Simulation summary

We ran vdW-DF3-opt2 on a neutral interstitial carbon atom (C_i) in ordered Ta0.5Nb0.5W3 (space group Cmmm) (pure-element reservoirs, 32-atom supercell) (remark: doubtful: it includes the strain energy of another functional's geometry) and found that its formation energy E_f is 1.15 eV.
We ran DFT (LDA) on a film with its surfaces parallel to the (0001) planes of Cu1 Pt2 (≈13-Å-thick layer) (remark: doubtful) and found that its density of states N(E) averaged over approximately EF ± 0.2 eV is 1.048 states/eV per atom.
We ran DFT-PBEsol on Cd4 Hg1 S6 Zn1 (space group P3m1) and found that its calculated widest gap in the density of states around EF is 0.628 eV and its calculated occupied-unoccupied gap is 0.628 eV.
We ran DFT-PBEsol on Co1 Fe1 Hf1 Si2(100) surface (space group I-4m2) (film 3.8 angstroms in thickness) and found that its surface energy σ is 2.56 J m-2.
We ran MACE-MPA-0 (machine-learned potential) on a niobium-on-tungsten substitution (Nb_W) (next to 6 Te) in Mo2 S1 Te7 W2 (space group P3m1) (1 out of 6) (remark: doubtful: it includes the strain energy of another functional's geometry) and found that its substitution energy E_sub is -1.05 eV.
When Ni9 Ti2 Zr1(0001) surface (space group R-3m) (film 6.2 angstroms in thickness) is calculated with DFT-r2SCAN, the density of states N(E) averaged over approximately EF ± 0.2 eV is 0.916 states/eV per atom.
When Cu4 K2 Nb2 Se7 Te1 (space group P1) (dopants on nearby sites) is calculated with DFT-PBEsol, the energy change ΔE on forming the pair from isolated defects is -0.046 eV.
When the (100) surface of TiB (space group Cmcm) (9.8 Å film) is calculated with HSEsol, the work function is 3.86 eV.
When Br6 Tl2 Zr1 (space group R-3) is calculated with rVV10, the E_form is -1.47 eV atom⁻¹.
When N1 Zn1 Zr2(11-20) surface (space group R-3m) (film 4.9 angstroms in thickness) is calculated with vdW-DF-cx (remark: doubtful), the work function is 3.00 eV.
When a film with its surfaces parallel to the (100) planes of S1 Zr1 (ca. 9 Å thick, outermost sulfur exchanged for tellurium) is calculated with AM05, the work function is 3.65 eV.
When Ga1 In1 S2 Se1(010) surface (space group Cm) (film 7.6 angstroms in thickness) is calculated with DFT-r2SCAN, the CBM depth below vacuum is 4.12 eV.
We ran AM05 on Cd1 O1 (space group P6_3mc) and found that its calculated occupied-unoccupied gap is 0.000 eV.
We ran DFT-r2SCAN on Fe2 Mn2 Ni1 Pt1 (space group Amm2) (remark: doubtful: it relaxed to a cell whose proportions differ from the given one's by over 8%) and found that its density of states N(E) averaged over approximately EF ± 0.4 eV is 0.683 states/eV per atom, its electron spin polarization in an energy window around EF is -54.01 % and its largest on-site spin moment is 3.793 μB.
When Au1 In3 La1 (space group Fmm2) is calculated with DFT-PBEsol, the volume per atom is 24.7 A^3/atom.
We ran r²SCAN+D3(BJ) on Br2 Cs1 F2 Rb1(100) surface (space group I4mm) (film 6.2 angstroms in thickness) and found that its calculated band-gap energy is 1.03 eV.
When Cr3CoTe4Br4 (space group P1) is calculated with optB88-vdW (remark: doubtful: it includes the strain energy of another functional's geometry), the energy relative to the composition-weighted average of CoTeBr and CrTeBr in their C2/m forms is 18.42 meV/atom.
We ran r²SCAN+SOC on a sodium-on-titanium substitution (Na_Ti) in ordered Zr0.5Ti0.5Te2 (space group P2/m) (1 out of 4) and found that its density of states N(E) averaged over approximately EF ± 0.4 eV is 0.370 states/eV per atom.
We ran TASK on Mg3 S1 Se2(010) surface (space group Cc) (film 6.2 angstroms in thickness) and found that its calculated direct band gap is 4.532 eV.
When Li substituting for Fe in Fe3Ge (space group Pm-3m) (1 in 24) is calculated with DFT-r2SCAN (remark: doubtful: it includes the strain energy of another functional's geometry), the substitution energy E_sub is 0.31 eV.
When a tellurium-on-sulfur substitution (Te_S) in Ag1 Au1 S1 (space group P2_1/m) (1 out of 12) is calculated with r²SCAN+D3(BJ), the lattice parameter a is 4.148 Å, the b-axis lattice constant is 5.945 Å, the lattice parameter c is 5.738 Å, the average distance from the dopant site to its 4 nearest neighbors is 2.657 Å and the relative change in volume per atom is 2.344 %.
When Pb3 Se1 Sn2 Te4(110) surface (space group I4/mmm) (film 6.3 angstroms in thickness) is calculated with DFT-HSE06, the IP is 4.33 eV.
We ran WC on Ba2 La4 O2 Sb3(101) surface (space group I4/mmm) (film 4.8 angstroms in thickness) and found that its density of states N(E) averaged over approximately EF ± 0.2 eV is 1.085 states/eV per atom.
When FeGa2Al6 (space group P-62m) is calculated with DFT-r2SCAN, the E_form is -0.05 eV atom⁻¹.
When a neutral As vacancy (site 1 of 4) in Ga4BAs4Sb (space group R3m) (40-atom cell, from the pure elements) is calculated with DFT (LDA) (remark: doubtful: it includes the strain energy of another functional's geometry), the formation energy E_f is 1.45 eV.
When Cu1 Ge1 Sr1 (space group I4_1md) is calculated with r²SCAN+D3(BJ), the density of states N(E) averaged over approximately EF ± 0.2 eV is 0.434 states/eV per atom.
We ran mBJ on MgCuVO4 (space group Cmcm) and found that its calculated widest gap in the density of states around EF is 1.013 eV and its calculated occupied-unoccupied gap is 1.013 eV.
We ran WC on the (100) surface of In2TeS4 (space group I4/m) (3.6 Å film) (remark: doubtful: it includes the strain energy of another functional's geometry) and found that its surface energy σ is 0.48 J m-2.
We ran DFT-r2SCAN on a neutral phosphorus monovacancy (V_P) (site 1 of 2) in P1 Zr1 (space group R3m) (28-atom host supercell) and found that its mean radial displacement of the defect's first coordination shell (positive outward) is 0.076 Å and its maximum displacement of a host atom from its unrelaxed position is 0.140 Å.
When a neutral silver monovacancy (V_Ag) (site 1 of 2) in Ag1 Ba2 (space group P31m) (27-atom host supercell) is calculated with DFT-r2SCAN, the density of states N(E) averaged over approximately EF ± 0.4 eV is 1.086 states/eV per atom.
When the (010) surface of La3Au2Si4 (space group C2/m) (6.4 Å film) is calculated with DFT-PBEsol, the work function is 3.62 eV.
When Ba4Sr4CuAg3Sb4 (space group P-43m) is calculated with r²SCAN+rVV10 (remark: doubtful: it includes the strain energy of another functional's geometry), the energy relative to the composition-weighted average of BaSrAgSb and BaSrCuSb in their F-43m forms is 0.377 meV/atom.